Computed values

Task: estimate the r2SCAN result for a neutral vacancy on the iron sublattice (V_Fe) in Fe₂CoGa in P4/mmm, No. 123 (32-atom host supercell).
Answer: average DOS within approximately ±0.4 eV of the Fermi level 0.526 states/eV per atom, spin polarisation near the Fermi level -32.71 %, total spin moment m_s of the cell 51.75 μB and largest local magnetic moment (spin contribution) 2.841 μB

Task: estimate the WC result for CdHgZn₂S₃Se in Cm, No. 8 (remark: doubtful: it includes the strain energy of another functional's geometry).
Answer: heat of formation -0.58 eV/atom

Q: What does PET-OMat-S+D3(BJ) (machine-learned potential) give for a neutral vacancy on the copper sublattice (V_Cu) in a sheet of Cu₂SnCl₆ (vs. pure elements, 36 atoms/cell)?
A: The ΔE_f is -0.10 eV.

Task: estimate the MGGAC result for Nb6Mo5Rh in C2/m.
Answer: average DOS within approximately ±0.4 eV of the Fermi level 0.574 states/eV per atom

Task: estimate the HSEsol result for a substitutional gallium impurity at the silicon site (Ga_Si) in Co₃Al₃Si in R-3m, No. 166 (1-in-4 replacement).
Answer: average DOS within approximately ±0.4 eV of the Fermi level 0.260 states/eV per atom, spin polarisation near the Fermi level 23.17 % and largest local magnetic moment (spin contribution) 0.683 μB

Task: estimate the HSE06 result for Na₃ScBr₆(0001) in P-31c, No. 163 (6.5 Å thin film).
Answer: theoretical band gap 5.00 eV

Q: What does r2SCAN give for YCoGe₂(001) in Cmcm, No. 63 (4.1 Å thin film)?
A: The average DOS within approximately ±0.2 eV of the Fermi level is 0.726 states/eV per atom.

Q: What does r2SCAN give for the neutral lithium interstitial (Liᵢ) in Ga₃AlN₂As₂ in Pm, No. 6 (vs. pure elements, 32 atoms/cell) (remark: doubtful: a reported test of magnetic order or of stability may not show what is said of it)?
A: The ΔE_f is -0.74 eV.

Q: What does PET-OMat-S (machine-learned potential) give for Cu₂InSe₂S in Cc, No. 9?
A: The lowest Γ-point phonon frequency excluding acoustic modes (imaginary reported as negative) is 49.73 cm^-1.

Q: What does DD-RSH-CAM give for a substitutional palladium impurity at the yttrium site (Pd_Y) in Y₂C₃N₆ in P-1, No. 2 (1-in-6 replacement) (remark: doubtful: a hybrid seldom loses a moment, so this one has probably kept a false state from its start)?
A: The theoretical largest eigenvalue gap in the neighborhood of the Fermi level is 1.528 eV, the theoretical HOMO-LUMO gap is 0.000 eV, the total spin moment m_s of the cell is 0.000 μB and the largest local magnetic moment (spin contribution) is 0.000 μB.

Q: What does LDA give for a neutral vacancy on the antimony sublattice (V_Sb) (site 1 of 4) in Ga₂AlSb₃ in Pmm2, No. 25 (vs. pure elements, 24 atoms/cell) (remark: doubtful: it includes the strain energy of another functional's geometry)?
A: The ΔE_f is 3.38 eV.

Q: What does PBEsol give for a (0001)-oriented slab of Mg₃YSc₃ (ca. 13 Å thick, in the ordered crystal's own setting)?
A: The work function Φ is 3.72 eV.

Task: estimate the r2SCAN result for NiTeO₄ in P-1, No. 2.
Answer: lattice parameter along the a axis 4.650 Å, b lattice parameter 5.525 Å and c lattice constant 5.574 Å

Q: What does PET-OMat-S (machine-learned potential) give for Sc₃Rh₄Cu(10-10) in R-3m, No. 166 (6.4 Å thin film)?
A: The surface energy per unit area is 1.77 J/m².

Task: estimate the PBEsol result for the (0001) surface of 9R Li in R-3m (14.9 Å film).
Answer: average DOS within approximately ±0.2 eV of the Fermi level 0.523 states/eV per atom

Task: estimate the optB86b-vdW result for the neutral oxygen interstitial (Oᵢ) in Ti₄NiAgAl₆ in Imm2, No. 44 (vs. pure elements, 24 atoms/cell) (remark: doubtful: it includes the strain energy of another functional's geometry).
Answer: ΔE_f -3.02 eV

Task: estimate the HSE06 result for Rb₂Cu₂HfTe₄ in C222, No. 21.
Answer: theoretical largest eigenvalue gap in the neighborhood of the Fermi level 2.080 eV and theoretical HOMO-LUMO gap 2.080 eV

Task: estimate the MS-B86bl result for Mo substituting for W in HfWTi2O8 in P-4m2 (1 in 4).
Answer: average DOS within approximately ±0.4 eV of the Fermi level 0.187 states/eV per atom

Task: estimate the r2SCAN+rVV10 result for a neutral vacancy on the zinc sublattice (V_Zn) in Mg₂CdZnO₄ in P4/mmm, No. 123 (32-atom host supercell) (remark: doubtful: the moment doesn't fit the electron count, so bands are partly filled on this k-mesh).
Answer: total spin moment m_s of the cell 1.768 μB and largest local magnetic moment (spin contribution) 0.178 μB

Q: What does HISS give for a sheet of Sb3AsSe6 in P21/m (1 layer)?
A: The conduction band minimum below the vacuum level is 4.19 eV.

Task: estimate the PBEsol result for LaPdGaAl₂ in Imm2, No. 44.
Answer: heat of formation -0.71 eV/atom

Task: estimate the mBEEF result for Mg3HgTe4 in P-43m.
Answer: volume 34.0 Å^3/atom

Task: estimate the r2SCAN result for LaYAg₂(110) in Fm-3m, No. 225 (5.2 Å thin film).
Answer: surface energy per unit area 0.91 J/m²

Task: estimate the HSE06 result for ordered W₀.₅Mo₀.₅ in Fd-3m, No. 227 (remark: doubtful).
Answer: average DOS within approximately ±0.2 eV of the Fermi level 0.344 states/eV per atom and mean magnitude of the group velocity on the Fermi surface 6.509 10⁵ m/s